| crystal | symmetry | case | theory | remark | conductance in the ballistic limit [G₀] | Sharvin conductance per unit cross section G_Sh/A [×10¹⁵ S/m²] | bulk-normalized ballistic conductance per area | conductivity relative to bulk at the same constant relaxation time |
|---|---|---|---|---|---|---|---|---|
| Al3Pd2 | P-3m1, No. 164 | free-standing [10-10] nanowire (d = 0.44 nm), periodic Al4Pd3 cell of 7 atoms, current parallel to the wire, at 300 K | PBEsol + non-self-consistent spin-orbit coupling on rescaled r2SCAN geometries | not checked against measurements; partly reconstructed from the ideal cut; very sensitive to the Fermi level; run without spin, though it may be magnetic | 1.10 | 0.561 | 0.990 | 0.632 |